1. reaction Rh(EtCp)(cod)* + H* → Rh(cod)* + EtCpH* on Rh(111) precovered with 10.2 H per nm², 1.57 nm² cell, EtCpH: 1-ethylcyclopentadiene, cod: 1,5-cyclooctadiene: harmonic transition-state theory on r²SCAN+rVV10//rev-vdW-DF2 (remark: the same calculation in rev-vdW-DF2 missed its lab check on clean surfaces' barriers; the barrier may be too high, as the path starts above the reactants' lowest state; the path may rise further; a lower path may have been missed; only an estimate, as no saddle converged; the slab's lower magnetic state isn't used; may be too fast, as any rise to the separated fragments isn't counted) log10 of the site-normalized forward rate constant in s⁻¹ at unit coverages, 200 °C 1.0, log10 of the site-normalized forward rate constant in s⁻¹ at unit coverages, 300 °C 3.0, log10 of the site-normalized forward rate constant in s⁻¹ at unit coverages, 400 °C 4.5
2. monoclinic HfO2 (P21/c), S on O's site next to Sc on Hf's site, charge +3, on the O site with 3 Hf at 2.04 to 2.14 Å: r2SCAN meta-GGA (remark: such values missed their lab check) O 1s initial-state CLS (binding-energy scale, perfect-crystal reference) of one atom at a distance of 3.1 Å from the defect centre 0.77 eV, O 1s initial-state CLS (binding-energy scale, perfect-crystal reference) of one atom at a distance of 3.2 Å from the defect centre 1.04 eV, O 1s initial-state CLS (binding-energy scale, perfect-crystal reference) of one atom at a distance of 3.4 Å from the defect centre 0.48 eV, O 1s initial-state CLS (binding-energy scale, perfect-crystal reference) of one atom at a distance of 3.7 Å from the defect centre 0.53 eV, O 1s initial-state CLS (binding-energy scale, perfect-crystal reference) of one atom at a distance of 5.0 Å from the defect centre 0.93 eV
3. Si2H6(ads) → SiH3SiH2(ads) + H(ads) over EtCp-precovered (1.9 per nm²) Ni/Si-terminated NiSi(111), surface cell area 1.54 nm²: harmonic transition-state theory on r²SCAN+rVV10//rev-vdW-DF2 (remark: the same calculation in rev-vdW-DF2 missed its lab check on clean surfaces' barriers; any barrier to entering the layer is left out) log10 γ (reaction probability per gas-phase collision with the surface, no blocking by the layer, 300 °C) -0.1
4. (0001)-oriented β-Si3N4 with 6.0 NH2 and 6.0 NH surface species per nm², band of the antisymmetric C-H stretch of CH2 bonded to two C (one mode per cell) at the reacting site after the step Ru(chd)(CO)3 → Ru(chd)(CO)2* + CO (chd = 1,3-cyclohexadiene), cell area 1.5 nm²: DFT (PBEsol) (remark: not checked against measurements; the product may have lower forms) out-of-plane IR intensity per cell 3.8 km/mol
5. amorphous In-Ga oxide (In:Ga = 2:1), O atom (bonded to 1 In and 2 Ga at 1.89 to 2.03 Å), defect-free, quenched sample 7: LAK on r²SCAN geometries (remark: such values missed their lab check; a learned potential made the glass; the sign means little, as η is near 1) ¹⁷O C_Q 3.96 MHz
6. GaAlSb2 (P-4m2), Cu on Al's site, an ordered alloy, with the pure elements as reservoirs: rev-vdW-DF2 with HSE06 band edges (remark: not checked against measurements) defect formation energy at mid-gap 1.28 eV, lowest-formation-energy charge state at midgap -2 e
7. Si dangling bond (backed by two Si and one Ge) with N in place of the Si near the interface of SiO2 on Si0.75Ge0.25(110) strained to Si, depth in Si0.75Ge0.25 = 0.9 Å, relative to interface 2: r2SCAN meta-GGA (remark: one site in one model; not checked against measurements) passivation reaction energy (negative if exothermic) exchanging atoms with N2 molecules and Si (Fermi level at mid-gap of Si0.75Ge0.25) -1.54 eV
8. clean Ta(110), ordered monolayer of the phosphonic acid C8H19O3P (R-PO(OH)2 → RPO3* + H2, R = octyl), molecular coverage 4.35 nm⁻², 1 per periodic cell: BEEF-vdW on rev-vdW-DF2 geometries (remark: this kind of calculation missed its lab check; such changes were mostly too negative) overlayer-induced change in work function ΔW -2.06 eV
9. the reaction AlH2* → AlH* + H* on Al/Cu-terminated η2-CuAl(001) (axes b < c < a): rev-vdW-DF2 (remark: this method missed its lab check) barrier height from the adsorbed reactant to the transition state 0.51 eV
10. isolated zirconium adatom on TiN(111) with NH groups filling all nitrogen sites of the next growth layer: r²SCAN+rVV10 (remark: this method missed its lab check on barriers; the adatom is metastable, as it's lower once it enters or rearranges the surface; it has partly or wholly broken a bond of the surface; an idealized termination) Ea for hopping along the fast-diffusion direction 1.344 eV
11. amorphous In-Ga-Zn-O (In:Ga:Zn = 3:2:1), O atom (bonded to 2 In and 2 Ga; 2.65 Å from the defect) at an O vacancy holding one H (charge +1; as H on metal; the missing O was bonded to 1 In, 1 Ga and 2 Zn; nearest metals In at 2.0 Å, Zn at 2.1 Å, Zn at 2.3 Å, Ga at 2.5 Å and In at 3.6 Å): r2SCAN meta-GGA (remark: not checked against measurements; a learned potential made the glass; includes a lasting rearrangement of the glass; without the cell's charged background, about 0.2 eV higher per unit of positive charge; with the core hole its sign may differ) initial-state oxygen 1s core-electron binding energy minus its mean value in the film without defects 0.53 eV, initial-state O 1s core-level shift (CLS) from the same atom's binding energy in the pristine structure 0.29 eV
12. metal-ferroelectric-metal stack of (111)-oriented Pca2_1 Hf0.5Zr0.5O2 and Ir(111) electrodes at zero bias, 6 cation planes thick, ordered alloy, fcc Ir strained to fit the film, abrupt single-domain model, polarization counted from cubic fluorite, with 1/2 F added for each outermost cation at its top interface, polarized away from the top interface, at the interface that the polarization points away from: r²SCAN+rVV10 (remark: not checked against measurements) vertical distance between the outermost film cations and the electrode's surface plane 3.53 Å, buckling of the first electrode layer 0.21 Å, electrode Bader charge (half nearest the interface) 2.89 e/nm², mean Bader charge q_Bader of the film's outermost F -0.78 e, mean Bader charge q_Bader of the film's outermost O -1.13 e, greatest out-of-plane protrusion of the film's F atoms past its interfacial cation layer 1.24 Å
13. monoclinic Bi1 Sb1 Te3 (#10), C_{Te}, ordered alloy, 1a site coordinated by 4 Sb and 2 Bi at an average distance of 3.21 Å, under the growth conditions most favorable for this defect, Δμ_C = 0 eV and Δμ_Te = -0.22 eV relative to the elemental phases: r²SCAN+rVV10 with HSE06 band edges (remark: an unsure finite-size correction; not checked against measurements) formation energy (charge -2, Fermi level at VBM) 4.81 eV, defect formation energy at mid-gap 4.20 eV
14. amorphous-phase In2O3, In atom (bonded to 6 O; 3.85 Å from the defect) at an O vacancy with one H 2.1 Å away (charge -1; as H on metal; the missing O was bonded to 3 In; the metals nearest to the vacant site are In at 1.6 Å, In at 1.8 Å, In at 2.1 Å, In at 3.6 Å and In at 3.8 Å): HSE06 on r²SCAN geometries (remark: such values missed their lab check, which had only other elements; a learned potential made the glass; it may ionize in a larger cell; metals trap two of the electrons, and in HSE06 such forms are almost never as stable as charge +1) quadrupole coupling constant C_Q of ¹¹⁵In -145 MHz
15. amorphous SiO2 with 1.4 free OH per nm², etch step (*O)2SiF2 + HF(g) + HF(g) → (*O)SiF3 + *OH + HF(g) (HF breaking the Si-O back bond, with a second HF as the proton's relay; once the site has reacted with 1 HF), at the Si that starts bonded to F at 1.58, F at 1.58, O at 1.59 and O at 1.61 Å, whose 1.59 Å bond breaks, 1.45 nm² cell: transition-state theory on HSE06-D3(BJ)//r²SCAN+rVV10 with a ωB97M-V cluster correction (remark: r2SCAN+rVV10 missed its lab check on barriers; one patch of a glass that a learned potential made; one site of one small amorphous model; other bonds change too; the surface is metastable, as it has a lower form) log10 of the forward rate constant (s⁻¹) at 25 °C, starting from the adsorbed reactant -10.6, log10 of the forward rate constant (s⁻¹) at 250 °C, starting from the adsorbed reactant -1.4, log10 of the forward rate constant (s⁻¹) at 600 °C, starting from the adsorbed reactant 3.4
16. F-terminated α-Al2O3(0001) (15.3 F/nm²), ligand transfer F* + BI3 → I* + BFI2, which hands I to a top Al atom (originally bonded to 3 O and 3 F), 1.37 nm² surface cell: r²SCAN+rVV10 iodine-aluminum distance in the transition-state geometry, for the bond that forms 2.64 Å, boron-fluorine distance in the transition-state geometry, for the bond that forms 1.52 Å, boron-iodine distance in the transition-state geometry, for the bond that breaks 2.42 Å, fluorine-aluminum distance in the transition-state geometry, for the bond that breaks 1.92 Å, lower bound on the magnitude of the transition-state imaginary frequency 64 cm-1
17. dissociation of adsorbed MoBr4 into adsorbed MoBr3 and Br on the H-covered, Si-terminated Mo3Si(110) surface (14.8 H nm⁻²), surface cell area 1.35 nm²: harmonic transition-state theory on rev-vdW-DF2 (remark: this method missed its lab check on clean surfaces' barriers; the layer rearranges into a higher form than its reference, and a lower one may exist; may be too fast, as any rise to the separated fragments isn't counted) log10 γ (reaction probability per gas-phase collision with the surface, no blocking by the layer, 300 °C) 0.0
18. pristine GaN (10-10) facet, Mg atom (bonded to 4 C, and to 2 N of the surface) of intact adsorbed MgCp2, surface coverage 1.01 nm⁻²: HSE06 ΔSCF on r²SCAN+rVV10 geometries (remark: its lab check passed, but had no case like this; partly dissociated, with a bond stretched by over 18%; its calibration, in a metal, may not carry over) Mg 2p3/2 binding energy (referenced to the vacuum level of the adsorbate-free surface, calibrated to one measured line) 55.86 eV
19. 4H-SiC, N_{C}–V_{C} pair, one C(h) and one C(k) site, total magnetic moment 0 μB in charge state +1 and 1 μB in charge state 0, metastable configuration for charge 0: HISS + one-dimensional multiphonon theory with HSE06 coupling (remark: from an extrapolated curve; other routes probably dominate; such values missed their lab check badly, and real capture can be far faster) electron trapping cross-section at 300 K, direct multiphonon mechanism, trap charge +1 before capture 4.5e-16 cm²
20. clean Pt(111), C atom (in C5H16NSi2; bonded to 3 H and Si; one of 5 alike) of reacted SiMe3(NHSiMe3) (split into C5H16NSi2 (on Pt) and CH3 (on Pt)), surface coverage 0.94 nm⁻²: RPBE ΔSCF on r²SCAN+rVV10 geometries (remark: not checked against measurements; other products may be lower) core-level C 1s binding-energy shift (relative to C bonded to 3 H and Si in gaseous SiMe3(NHSiMe3), after adding the adsorbate-free surface's work function) -0.38 eV
21. gaseous AuCl(PH3), name: chloro(phosphine)gold: G0W0@ωB97X-D3(BJ)//ωB97X-D3(BJ) (remark: not checked against measurements) vertical ionization energy from occupied level 7 (counted from the HOMO, degenerate levels as one) 15.7 eV, vertical ionization energy from occupied level 8 (counted from the HOMO, degenerate levels as one) 22.9 eV, vertical ionization energy from occupied level 9 (counted from the HOMO, degenerate levels as one) 23.3 eV
22. Si-O bond breaking in Si(CH2CH2CF3)(CH3)2-OSiH3 by acid hydrolysis with aqueous H3O⁺, as a cluster model of a silylated oxide or low-k film, 3 added explicit waters, c(etchant) = 1 mol/L, direct no-adduct path instead of the lowest path located: r²SCAN-D4/SMD//B3LYP-D4 (remark: this method missed its lab check; probably too high, as the hydronium must stay beside the bond) overall free-energy barrier ΔG‡ (25 °C, largest climb from the reactants or any earlier minimum) 115.2 kJ mol⁻¹
23. H-terminated Si0.5Ge0.5(100)-(2×1), one H per dimer atom, with F replacing H at 4.9 nm⁻², recoil ejection of SiF2 from the surface, recoil group: whole SiF2, direction: outward normal, Si-Si bonds to surface: 2, depth of group's Si below highest atom: 3.01 Å, cell: 1.22 nm², temperature: 0 K: HSE06 on r²SCAN geometries (remark: not checked against measurements) neutral SiF2 removal energy at frozen geometry 3.61 eV
24. product complex of the gas-phase abstraction Ru(CH2CHCH2)2(cod) + OH → Ru(cyclo[CH2CH2CHCHCH2CHCHCH])(CH2CHCH2)2 + H2O, doublet; cod: 1,5-cyclooctadiene: PBE0-D3(BJ)//ωB97X-D3(BJ) (remark: not checked against measurements) enthalpy change from the free reactants at 298 K -126.5 kJ mol⁻¹